Simulation summary

We ran ωB97M-V/SMD//B3LYP-D4 on NH₄⁺-assisted cleavage by F⁻ of the Si–O bond in a SiF₃-OSiH₃ cluster representing SiO₂ in water (extra explicit H2O: 3, etchant: 1 mol/L, preassociated, mechanism: associative) (remark: this method missed its lab check) and found that its electronic energy of the fourth transition state relative to the separated reactants (Si-O breaks) is -73.6 kJ/mol and its electronic energy of the product complex relative to the separated reactants is -87.1 kJ/mol.
We ran HSE06 hybrid DFT on a defect pair of a phosphorus-for-silicon substitution and hydrogen in an interstitial position (P_{Si}–Hᵢ) in 4H-SiC (Si site with quasi-cubic stacking, spin magnetic moments of 0 μB in the +2 charge state and 1 μB in the +1 charge state, with the +1 state in a metastable atomic configuration) (remark: one charge is never the lowest (negative U); it has rearranged away from the named sites; the pair isn't bound at some charges; one vibration describes it poorly; from an extrapolated curve; such values missed their lab check) and found that its Huang Rhys factor (charge +1, from the geometry of charge +2) is 14.
When atomic carbon (one atom) on a freestanding monolayer h-BN nanosheet with a single N-site vacancy (the relaxed defect's two sides differ, and one is called the upper) is calculated with HSE06-D3(BJ) on r²SCAN+rVV10 geometries (remark: barely checked against measurements), the binding energy (at its deepest site, against the free atom, positive if bound) is 11.48 eV.
When the gas-phase dissociative ionization e⁻ + Mo(NtBu)(NH2)2 → Mo(NH2)2 + NtBu⁺ (rearranged) + 2 e⁻ is calculated with r²SCAN-D4//ωB97X-D3(BJ) (remark: not checked against measurements; a ground state's spin is unsure), the thermochemical threshold energy at 0 K is 10.19 eV.
When migration of the hydrogen interstitial in W₂C (P3̄1m, No. 162) is calculated with r2SCAN meta-GGA (remark: not checked against measurements; reaching this path from the most stable site may cost more), the migration barrier for diffusion within the (001) plane (without zero-point energy) is 0.33 eV and the migration barrier for diffusion within the (001) plane (with zero-point energy) is 0.43 eV.
When H₃PO₄ + Si(OH)₂(OSiH₃)₂ = Si(OH)₂(OSiH₃)(OP(O)(OH)₂) + SiH₃(OH) (aqueous, forward reaction) (undissociated solutes at 1 mol L⁻¹ in pure water, no explicit solvent molecules) is calculated with ωB97M-V/SMD//B3LYP-D4 (remark: checked against only a few measurements), the Gibbs energy of reaction at 25 °C is 14.0 kJ/mol and the electronic energy of reaction is 4.5 kJ/mol.
When the reaction Mo(CO)6 → Mo(CO)5* + CO* at a full inhibitor layer of isopropanol (bound by iPrOH → C3H7O* + ½ H2; 3.9 per nm²), less one molecule per cell, on bare (110) face of molybdenum (in-plane cell area 1.54 nm²) is calculated with r²SCAN+rVV10 (remark: not checked against measurements; the inhibitors move aside, over an unknown barrier), the reaction energy (from the separated reactants to the adsorbed products) is -4.89 eV.
We ran r2SCAN meta-GGA on one impact of a neutral 15 eV Ar atom on F-terminated Si(100)-(2×1) (one F per dimer atom) (incident along the normal, aimed at a point 0.1 Å from the highest Si atom, on a line that passes 0.59 Å from F 1.5 Å above the top and 0.10 Å from Si at the top, slab at 0 K) (remark: not checked against measurements; one trajectory, not a mean) and found that its lasting energy change (of the relaxed slab and whatever left it, at rest, over the untouched slab and the free projectile) is 2.82 eV.
When the gas-phase dissociative electron attachment e⁻ + BMe2(NMe2) → BMe(NMe2)⁻ + CH3 is calculated with ωB97M-V//ωB97X-D3(BJ) (remark: not checked against measurements), the thermochemical threshold energy at 0 K is 4.49 eV.
When the gas-phase reaction IrCl(CO)2 + NH3 → Ir(NH2)(CO)2 + HCl is calculated with ωB97M-V//PBE0-D3(BJ) (remark: not checked against measurements; the saddle lies below the separated products; a lower saddle may have been missed; the barrier from the reactants' complex may be much higher), the activation enthalpy at 298 K (one step, from separated reactants) is 49.8 kJ/mol, the Gibbs energy of activation at 298 K and 1 bar (one step, from separated reactants) is 94 kJ/mol, the Gibbs energy of activation at 500 K and 1 bar (one step, from separated reactants) is 125 kJ/mol and the Gibbs energy of activation at 700 K and 1 bar (one step, from separated reactants) is 155 kJ/mol.
We ran RPBE//rev-vdW-DF2 on the reaction BH₃* + F* → BH₂* + HF* on the Ru(0001) surface and found that its activation barrier from the separately adsorbed reactants is 1.05 eV.
When an extra Al atom in amorphous TeO2 (charge +3, Fermi level at mid-gap, mean over cells' lowest sites) is calculated with r²SCAN+rVV10 on r²SCAN geometries (remark: not checked against measurements; a learned potential made the glass), the solution energy (against bulk Al) is -5.44 eV and the solution energy (against a free Al atom) is -9.18 eV.
We ran r²SCAN-D4//ωB97X-D3(BJ) on the dissociative attachment process e + WO₂Br → O⁻ + WOBr in the gas phase (remark: not checked against measurements) and found that its thermochemical threshold energy at 0 K is 5.83 eV.
We ran DFT (PBEsol) on W₂N (I4₁/amd, No. 141) (remark: not checked against measurements; the phonons aren't converged; the lattice has imaginary phonons at 295 K in one or more functionals) and found that its product ρλ of resistivity and mean free path (constant mean free path, along a) is 7.67 ×10⁻¹⁶ Ω m², its product ρλ of resistivity and mean free path (constant mean free path, along c) is 9.25 ×10⁻¹⁶ Ω m² and its product ρλ of resistivity and mean free path (constant mean free path, averaged over directions) is 8.13 ×10⁻¹⁶ Ω m².
When surface-bound CH₃C on the mixed Al/Sc-terminated (111) plane of Al₃Sc (slab cell with a surface area of 1.16 nm²) is calculated with rev-vdW-DF2 (remark: not checked against measurements; the surface itself rearranges; at best metastable in rev-vdW-DF2), the mean formation energy per adsorbate (10.3 per nm², against CH4(g) and H2(g)) is 2.35 eV.
We ran DFT (PBEsol) on polar orthorhombic (Pca21) HfO2 with Si on 6.25% of the cation sites ((001) film at -1% biaxial strain, one quasi-random Hf30Si2O64 cell, uniform polarization reversal with the polar and spacer layers swapping roles) (remark: the same calculation in r2SCAN+rVV10 missed its lab check; real films switch at far lower fields) and found that its intrinsic coercive field from the path's steepest slope (forward) is 9.7 MV/cm and its intrinsic coercive field from the path's steepest slope (backward) is 10.2 MV/cm.
We ran PBE0-D3(BJ)/SMD//B3LYP-D4 on the cleavage of the Si–C bond in Si(OH)₃-CH₂CH₂SiH₃ (model cluster for SiC or SiCO) by aqueous HF₂⁻ (with 3 extra water molecules treated explicitly, 1 mol L⁻¹ etchant, direct pathway involving no adduct) (remark: this method missed its lab check; the change with temperature is unreliable) and found that its log10 of the Eyring rate per bond in s⁻¹ (80 °C, 1 mol/L of etchant) is -12.8.
We ran transition-state theory on ωB97M-V//r²SCAN+rVV10 on the reaction [C4H9O3P]H* + MoO2Cl2 → [C4H9O3P]MoO2Cl* + HCl at a full inhibitor layer of butylphosphonic acid (bound by BuPO3H2 + OH* → PC4H10O3* + H2O; 5.4 per nm²), less one molecule per cell, on a-Al₂O₃ slab with 7.2 surface OH per nm² (surface cell area 1.11 nm², p = 10 Pa) (remark: not checked against measurements; no saddle was found; one patch of a glass that a learned potential made; the products lie above the transition state; the reference layer relaxed to a lower form; the slab has a lower form; with estimated vibrations) and found that its log10 of the net rate per site in s⁻¹, ignoring competing reactions (250 °C) is 3.1, its log10 of the net rate per site in s⁻¹, ignoring competing reactions (400 °C) is 2.3 and its log10 of the net rate per site in s⁻¹, ignoring competing reactions (550 °C) is 1.7.
We ran r²SCAN + Boltzmann transport with a constant relaxation time on Ru2NbAl (Fm-3m) (r2SCAN structure) (remark: this method missed its lab check on Hall coefficients for a constant mean free path; its Fermi surface is small, so slight doping could change this greatly; it has a gap, or nearly one, in some functional, so may be no metal) and found that its ordinary weak-field Hall coefficient at 295 K (negative if electron-like) is -45.4 ×10⁻¹⁰ m³/C.
We ran CCSD(T)//PBE0-D3(BJ) on the gas-phase reaction AlH2(vinyl) → AlH + C2H4 (remark: not checked against measurements) and found that its reaction enthalpy at 298 K is 119.7 kJ/mol.
We ran PBE0-D3(BJ)//ωB97X-D3(BJ) on the gas-phase ion-pair formation e⁻ + GeMe3(NHMe) → GeMe3⁻ + NHMe⁺ (rearranged) + e⁻ (remark: not checked against measurements) and found that its thermochemical threshold energy at 0 K is 8.34 eV.
When one Ne atom in glassy SiO₂ of low density (site of lowest insertion energy in one supercell, nearest atom of the unperturbed glass 3.08 Å from its center, tightest contact Ne–O 3.08 Å, thermal motion neglected) is calculated with r²SCAN+rVV10 (remark: the glass is a bond-switching model), the Bader charge of Ne is -0.01 e, the largest displacement of an atom of the glass is 0.01 Å and the strain energy of the glass is 0.00 eV.
We ran r²SCAN+rVV10 on Al–Y co-doped polar o-phase Hf₀.₅Zr₀.₅O₂ (Pca2_1) with Al on 3.12% and Y on 3.12% of cation sites, compensated by vacancies on 1.56% of O sites (mechanically free, single Hf₁₅Zr₁₅AlYO₆₃ SQS, monodomain, long axis as 1, polarization as 3, sign of P taken from the fluorite reference) (remark: not checked against measurements) and found that its elastic constant C44 is 83 GPa, its elastic constant C55 is 79 GPa and its elastic constant C66 is 117 GPa.
We ran BEEF-vdW on rescaled rev-vdW-DF2 geometries on outward migration of atomic hydrogen at the silicon-terminated (011) surface of IrSi (axes b < a < c, the most weakly bound atom of an adsorbed layer of 10.2 H atoms/nm² (8 per cell), with the others left on the surface, from its most stable site 2.15 to 4.3 Å deep to that up to 2.15 Å deep) (remark: not checked against measurements; a whole plane shifted sideways, so it may depend on the slab's size) and found that its overall barrier (without zero-point energy) is 0.44 eV.
We ran HSE06 (relaxed in HSE06) on V_O in a-InGaZnO₄ (structure 7, 168 atoms per cell) (remark: a learned potential made the glass; not checked against measurements; the RPA puts such levels lower in energy) and found that its transition level below conduction band (+2/0, between each charge's most stable site) is -0.21 eV.
We ran HISS on interstitial Co in monoclinic HfO2 (P21/c) (net spin 2 μB at charge +1 and 1 μB at charge 0, in a metastable form at charge 0) (remark: this method missed its lab check) and found that its transition level above valence band (+1/0) is 5.61 eV and its transition level below conduction band (+1/0) is 0.96 eV.
We ran PBEsol on HSE06 geometries on an O vacancy with added 2 H (charge +2; 0.1 Å into the monoclinic HfO2 from the interface; nearest its centre are O at 1.6 Å, H at 1.6 Å and Hf at 1.8 Å) in a stack of monoclinic HfO2(001) on amorphous SiO2 (remark: atoms' shifts narrowly missed their lab check; one small model of the interface) and found that its initial-state O 1s binding-energy shift caused by the defect (one atom 2.7 Å from the defect's centre) is 1.11 eV, its initial-state O 1s binding-energy shift caused by the defect (one atom 2.9 Å from the defect's centre) is 2.03 eV, its initial-state O 1s binding-energy shift caused by the defect (one atom 3.0 Å from the defect's centre) is 0.80 eV, its initial-state O 1s binding-energy shift caused by the defect (one atom 3.4 Å from the defect's centre) is 0.79 eV, its initial-state O 1s binding-energy shift caused by the defect (one atom 3.5 Å from the defect's centre) is 0.73 eV and its initial-state Hf 4f binding-energy shift caused by the defect (one atom 3.6 Å from the defect's centre) is 0.72 eV.
When a defect pair of fluorine in an interstitial position and hydrogen in an interstitial position (Fᵢ–Hᵢ) in diamond-cubic Ge (Fd3̄m, No. 227) (at the measured lattice, charge 0, C3v symmetry, atom: the defect's H, with 2 Ge as neighbours) is calculated with r2SCAN meta-GGA (remark: the structure may be metastable in r2SCAN), the single-atom (Einstein) wavenumber (stiffest axis, with all other atoms held) is 2052 cm-1, the single-atom (Einstein) wavenumber (middle axis, with all other atoms held) is 385 cm-1 and the single-atom (Einstein) wavenumber (softest axis, with all other atoms held) is 379 cm-1.
We ran scalar-relativistic r²SCAN on an isolated pair of neutral Mn and As atoms (lowest electronic state found) and found that its highest occupied orbital energy (0.6 Å apart) is -4.97 eV, its highest occupied orbital energy (0.7 Å apart) is -4.49 eV, its highest occupied orbital energy (0.8 Å apart) is -4.51 eV, its highest occupied orbital energy (0.9 Å apart) is -4.46 eV, its highest occupied orbital energy (1 Å apart) is -3.87 eV and its highest occupied orbital energy (1.1 Å apart) is -3.50 eV.
When the capture of a free electron by vapor-phase Sb(SH)₂ with dissociation to Sb(SH)⁻ + SH is calculated with PBE0-D3(BJ)//ωB97X-D3(BJ) (remark: not checked against measurements), the thermochemical threshold energy at 0 K is 1.09 eV.
We ran DFT-LDA on a rutile TiO₂ supercell (8 formula units) containing 1 interstitial H plus 1 Al substituting for Ti (single-domain (001) film at 0 K, biaxial strain of 0%, lowest-energy atomic arrangement found, space group P1, ideal rutile basis with a ≤ b, constant-strain values) (remark: the same calculation in r2SCAN+rVV10 missed its lab check; undoped rutile TiO2 comes out much too soft) and found that its permittivity between fields of ±1 MV/cm (normal to the film) is 116, its polarization induced by 1 MV/cm (normal to the film, in the stiffer sense) is 10.20 μC/cm² and its energy density stored at 1 MV/cm (normal to the film, in the stiffer sense) is 4.93 J/cm³.
We ran r2SCAN meta-GGA on a defect pair of a fluorine-for-oxygen substitution and an oxygen vacancy (F_{O}–V_{O}) in ordered Hf₀.₅Zr₀.₅O₂ (Pc, No. 7) (polar orthorhombic structure, (001) planes alternately occupied by hafnium and zirconium, +1 charge state, first oxygen site having 2 Hf neighbors at 2.12–2.24 Å and 2 Zr at 2.15–2.26 Å, the second having 2 Hf at 2.04–2.13 Å and 1 Zr at 2.17 Å) (remark: such values missed their lab check, which had only other elements; the frozen core may make Hf's shifts 10 to 20% too large) and found that its initial-state Hf 4f binding-energy shift from the perfect crystal (one atom 1.3 Å from the defect's centre) is 0.30 eV, its initial-state Hf 4f binding-energy shift from the perfect crystal (one atom 2.9 Å from the defect's centre) is 0.27 eV and its initial-state Hf 4f binding-energy shift from the perfect crystal (one atom 3.1 Å from the defect's centre) is -0.09 eV.